Compound  Space group  Theory  Result
antifluorite Rb2S  -  DFT-r2SCAN  lowest optical phonon at the zone centre (negative if imaginary) 81.78 cm⁻¹
Ru6PbGe  P-6m2, No. 187  optB88-vdW  density of states within about 0.2 eV of the Fermi level 1.865 states/eV per atom; spin polarisation near the Fermi level -0.19 %; largest spin moment on one atom 0.055 μB